the (100) PbK2O3 surface (Cmc21) (on: cation) was studied in r2SCAN (remark: with the H2O split), where its energy of adsorption of H2O at a metal or metalloid ion site equals -1.06 eV and its ΔΔE_ads(H2O − NH3) at a metal/metalloid ion site equals -0.42 eV. The (011) surface of Tl3AgTe2 (P21/c) was studied in r2SCAN+rVV10, where its surface energy σ equals 0.40 J m⁻². A dilute solid solution of magnesium in Co6Nb5Ta2 (R-3m) was studied in r2SCAN, where its enthalpy of solution of Mg equals 0.59 eV, its enthalpy of solution of Mg at saturation equals 0.59 eV and its ΔV per Mg atom equals -0.6 Å^3. the (11-20) PtNiSr3O6 surface (R-3c) was studied in r2SCAN, where its DFT-r2SCAN adsorption energy of atomic hydrogen equals -0.14 eV, its DFT-r2SCAN adsorption energy of atomic sulfur equals 0.28 eV and its E_ads(H) − E_ads(S) (r2SCAN) equals -0.42 eV.